r2SCAN ΔSCF run on amorphous InGaZnO4 of low density (4.75 g/cm³), O atom (neighbours Zn at 1.83 Å (which has 3 O), In at 2.15 Å (6 O), In at 2.20 Å (6 O)), defect-free, quenched sample 8 (remark: not checked against measurements; a learned potential made the glass) finished: O 1s BE shift vs. mean O BE of the defect-free film = -0.90 eV
r2SCAN ΔSCF on r2SCAN+rVV10 geometries run on (101) surface of α-cristobalite SiO2 with a single-silanol density of 4.9 nm⁻², O atom (in C13H17HfO4; bonded to 2 O) of the adsorbed product of the step O-Hf(MeCp)2(OMe)* + O3 → O-Hf(MeCp)(OMe)(MeCpO3)* (earlier: Hf(MeCp)2Me(OMe) binds at O-H and loses Me as CH4), coverage 0.61 per nm² (remark: not checked against measurements; the product may have lower forms; less sure, as electrons probably drifted into a level that the hole pulls down) finished: core-level O 1s binding-energy shift (relative to O bonded to 2 O in gaseous O3) = -7.16 eV, final-state (screening) part of the O 1s shift (relative to O bonded to 2 O in gaseous O3) = -2.49 eV